Relaxed structures from a DFT study of an O vacancy near the interface of amorphous HfO2 on monolayer MoS2

They can include metastable forms and reference structures, such as a clean host or a free molecule. Learned potentials proposed many of the starting structures, and made any amorphous part.

A reaction's end (H10Hf46Mo16O95S32, charge +2), relaxed in HSE06+D3(BJ):
199
Lattice="12.6898 0 0 0 10.9897 0 0 0 19.6023" pbc="T T T"
S 7.538 1.323 1.541
S 5.947 4.064 1.546
S 1.204 6.813 1.538
S 7.54 6.821 1.543
S 10.723 6.809 1.531
S 2.793 9.575 1.545
S 12.316 9.573 1.526
S 1.197 1.316 1.555
S 4.358 1.323 1.554
S 10.723 1.332 1.579
S 2.774 4.056 1.571
S 9.145 4.064 1.558
S 12.31 4.059 1.551
S 4.347 6.827 1.569
S 5.947 9.57 1.569
S 9.126 9.583 1.569
Mo 2.778 0.406 3.096
Mo 5.951 0.41 3.09
Mo 9.118 0.417 3.092
Mo 12.308 0.393 3.091
Mo 1.195 3.144 3.103
Mo 4.37 3.15 3.094
Mo 7.541 3.157 3.075
Mo 10.726 3.167 3.106
Mo 2.78 5.895 3.091
Mo 5.954 5.901 3.079
Mo 9.128 5.906 3.075
Mo 12.31 5.901 3.074
Mo 1.206 8.645 3.069
Mo 7.531 8.645 3.084
Mo 10.734 8.644 3.06
Mo 4.366 8.655 3.098
S 1.183 1.302 4.623
S 4.368 1.32 4.631
S 7.528 1.335 4.625
S 10.704 1.319 4.628
S 2.792 4.068 4.636
S 5.961 4.074 4.614
S 9.12 4.083 4.622
S 12.311 4.093 4.627
S 1.204 6.818 4.616
S 4.372 6.812 4.623
S 7.541 6.817 4.611
S 10.715 6.819 4.599
S 9.134 9.541 4.585
S 12.317 9.539 4.595
S 2.775 9.558 4.628
S 5.956 9.566 4.636
H 8.949 10.136 6.685
H 11.382 7.416 6.852
H 8.998 3.372 7.045
O 2.402 1.946 7.13
O 12.04 2.568 7.288
O 11.893 10.668 7.279
H 6.316 5.486 7.405
O 12.195 7.525 7.356
O 9.121 10.8 7.359
Hf 10.705 1.19 7.485
O 6.688 6.362 7.576
O 1.638 4.761 7.694
O 5.369 3.92 7.807
O 3.652 6.632 7.791
O 4.311 9.854 7.846
O 8.986 2.851 7.862
O 1.897 9.81 7.989
Hf 1.039 2.82 8.227
O 11.143 5.005 8.229
Hf 3.093 0.551 8.328
O 5.16 1.156 8.313
Hf 3.668 4.742 8.349
Hf 12.651 9.308 8.416
Hf 0.165 5.884 8.528
O 7.549 9.037 8.505
Hf 6.603 2.626 8.681
Hf 3.24 8.3 8.658
Hf 5.973 10.273 8.871
O 1.296 7.534 9.078
O 7.483 0.745 9.282
O 1.055 1.148 9.311
O 9.159 6.499 9.319
Hf 7.226 7.098 9.253
O 10.439 0.773 9.412
Hf 9.71 4.466 9.441
O 10.701 8.901 9.419
Hf 9.098 10.114 9.405
O 2.958 3.123 9.458
O 7.614 4.428 9.496
O 5.316 8.126 9.605
O 0.706 4.204 10.069
O 3.171 0.141 10.331
O 3.782 5.351 10.355
O 12.147 6.523 10.383
O 0.453 9.668 10.378
O 6.008 2.705 10.586
O 11.115 3.269 10.552
O 3.043 8.242 10.748
O 5.812 10.615 10.812
Hf 10.2 7.404 10.902
O 8.442 8.564 10.858
O 8.59 2.686 11.028
O 6.483 6.147 11.081
Hf 1.154 0.454 11.175
Hf 2.42 3.959 11.204
Hf 0.864 7.867 11.2
Hf 10.344 1.604 11.296
O 10.15 5.381 11.309
Hf 4.613 7.018 11.273
O 8.869 10.982 11.318
Hf 7.092 1.106 11.472
Hf 7.217 4.188 11.494
Hf 12.073 4.756 11.709
Hf 4.067 10.261 11.912
O 1.382 5.604 11.958
O 1.757 2.236 12.104
O 11.656 8.227 12.104
O 12.034 0.758 12.152
H 4.982 4.357 12.327
H 5.192 3.632 12.456
O 5.217 8.616 12.487
O 2.121 10.274 12.519
Hf 8.282 9.333 12.776
O 4.645 0.733 13.022
O 6.887 2.548 13.044
O 9.285 7.435 13.01
O 1.574 7.911 13.038
O 8.347 4.708 13.114
O 3.858 6.473 13.134
O 7.19 10.944 13.225
O 9.846 1.751 13.282
O 12.359 3.606 13.34
O 2.901 4.051 13.53
O 9.985 9.86 13.502
O 12.157 6.163 13.648
Hf 1.83 6.102 13.975
Hf 11.215 0.397 14.116
Hf 1.397 2.619 14.149
Hf 11.062 7.985 14.054
O 6.052 5.893 14.189
Hf 5.078 7.755 14.331
Hf 8.599 3.042 14.352
O 7.19 8.318 14.392
Hf 1.636 9.47 14.396
Hf 5.948 0.928 14.508
Hf 8.106 6.313 14.455
O 12.292 9.629 14.486
O 1.773 0.563 14.68
Hf 4.643 4.535 14.68
O 3.602 9.087 14.82
O 4.841 2.531 15.221
Hf 11.618 4.819 15.207
O 10.042 6.214 15.172
O 12.501 1.789 15.319
O 1.003 4.571 15.282
O 1.353 7.541 15.368
O 10.247 3.309 15.481
O 3.418 5.855 15.543
O 7.559 1.818 15.575
O 7.845 4.563 15.569
O 5.722 10.327 15.669
O 10.234 0.571 15.79
O 10.022 8.73 15.866
O 2.33 2.626 16.094
O 5.267 7.821 16.359
O 12.039 6.516 16.481
O 7.888 6.982 16.505
Hf 7.088 8.93 16.624
O 1.688 9.683 16.623
Hf 1.325 0.732 16.708
O 5.301 4.583 16.65
Hf 3.92 9.508 16.843
Hf 11.29 2.1 17.033
Hf 10.236 7.153 17.139
O 8.119 10.551 17.13
Hf 4.255 2.416 17.181
O 11.91 4.081 17.157
O 3.367 0.533 17.321
Hf 1.282 3.997 17.29
Hf 0.866 7.734 17.258
Hf 10.309 10.217 17.33
O 12.123 0.146 17.38
Hf 7.269 5.112 17.397
Hf 3.824 6.012 17.544
Hf 7.793 1.569 17.554
O 3.085 7.933 17.816
O 1.679 5.929 17.875
O 11.677 8.492 17.921
O 5.844 1.555 17.959
O 0.616 2.221 17.992
O 3.286 3.993 18.08
O 5.668 9.486 18.137
O 9.797 1.287 18.173
O 7.843 3.452 18.171
O 9.219 5.681 18.235
O 9.039 8.567 18.254
H 5.831 10.363 18.509
O 5.713 6.105 18.554
H 9.597 4.933 18.704
H 5.886 6.762 19.232
H 8.951 8.527 19.21
